DFT results

L12 TiCo3 (Pm-3m), Bi substituting for Ti, 1 in 8
functional: PBEsol
remark: doubtful
cell spin magnetic moment: 19.28 μB

Li17CoO18 (R3m, rhombohedral), far pair
functional: Hartree-Fock
cell spin magnetic moment: 10 μB
maximum site-projected spin moment: 3.478 μB

Mg2GaSbN4 (Pmn2_1, orthorhombic), Co_Ga defect, 1 in 4
functional: r²SCAN+rVV10
cell spin magnetic moment: 4 μB
maximum site-projected spin moment: 2.733 μB

barium zinc oxysulfide (BaZnOS) (Pca2_1, orthorhombic), neutral V_Ba defect, 32-atom cell
functional: r2SCAN
cell spin magnetic moment: 2 μB
maximum site-projected spin moment: 0.427 μB

UNI, neutral U vacancy in a sheet, 24-atom cell
functional: PBEsol
cell spin magnetic moment: 10 μB
maximum site-projected spin moment: 1.238 μB

SrNb2V2O11 (Cm, monoclinic), Sn_V defect (site 1 of 2), 1 in 4
functional: r2SCAN
cell spin magnetic moment: 1 μB
maximum site-projected spin moment: 0.817 μB

zinc-blende CdS (F-43m), W substituting for Cd, 1 in 16
functional: r2SCAN
remark: doubtful
cell spin magnetic moment: 0.062 μB
maximum site-projected spin moment: 0.067 μB

Rb2ReBr6 (Fm-3m, cubic), neutral V_Br defect, 36-atom cell
functional: r²SCAN+rVV10
remark: not the ground state
cell spin magnetic moment: 13 μB
maximum site-projected spin moment: 2.777 μB

LiSr2CuO4 (P4/mmm, tetragonal), neutral Cu_Li defect, 32-atom cell
functional: vdW-DF2
remark: doubtful
cell spin magnetic moment: 0.222 μB
maximum site-projected spin moment: 0.078 μB

hexagonal perovskite Ba5Nb4O15, Sn_Nb defect (6-fold site), 1 in 4
functional: N12
cell spin magnetic moment: 0.999 μB
maximum site-projected spin moment: 0.174 μB

Ba2LaRuO6 (R-3, rhombohedral), Ta_Ba defect, 1 in 6
functional: r2SCAN
remark: doubtful: the moment doesn't fit the electron count, so bands are partly filled on this k-mesh
cell spin magnetic moment: 4.373 μB
maximum site-projected spin moment: 1.737 μB

ScHf2NbO8 (C2, monoclinic), N_O defect (4-fold site), 1 in 16
functional: LDA
cell spin magnetic moment: 1 μB
maximum site-projected spin moment: 0.543 μB